Calculated properties

crystal; symmetry; system; expt.; method; remark; result
FeCuCaP2; I-4m2; -; -; PBEsol+DMFT; not the ground state; "maximum dynamically screened moment of a d shell in the paramagnetic state 1.330 μ_B; maximum instantaneous local moment of a d shell 1.992 μ_B; quasiparticle mass enhancement factor m*/mb 2.924"
LaClAt2; R3m; -; -; HSE06+D3; -; average electron effective mass 0.70 m₀
Te3Se4; C2/m; pressurized to 4.5 GPa; -; HSE06+D3(BJ); -; theoretical bandgap energy 0.0 eV
NiAs-type MgTe; -; (0001) in-plane biaxial strain of +4.5%, no out-of-plane cell relaxation; -; HSE06; -; average electron effective mass 0.27 m₀
NiGeO3; R32; R32 ordering, 75% unlike pairs; -; HSE06; -; net spin moment 0.4 μB/atom
NaAlSi; P4/nmm; -2% biaxial strain in the (001) plane; -; PET-OMat-S (machine-learned potential); without LO-TO splitting; ω_max(Γ) 385 cm^-1
hcp Pd; P6_3/mmc; -; Pd (Fm-3m): band gap 0 eV (a metal, no gap); PBEsol; -; theoretical bandgap energy 0.0 eV
HgCoCd2Te4; Pmm2; -; -; r2SCAN; -; "directionally averaged hole effective mass (harmonic mean) 0.372 m₀; maximum local spin moment 2.370 μ_B"
SrAuAgO2; C2/c; -; -; r2SCAN; -; mean distance between the strontium site and the 4 closest atoms 2.482 Å
Sr10N4SeS3; P1; -; -; r2SCAN; -; directionally averaged hole effective mass (harmonic mean) 2.139 m₀
Fe3PtNi4; C2/m; -4.5% biaxial strain in the (010) plane, other dimensions held; -; r2SCAN; -; "mean density of states in a window of roughly ±0.2 eV centred on EF 0.500 states/eV per atom; spin polarization P close to the Fermi level -46.95 %; maximum local spin moment 2.916 μ_B"
CuIr3Hf2Si4; P-4m2; -; -; HSEsol; -; mean density of states in a window of roughly ±0.2 eV centred on EF 0.335 states/eV per atom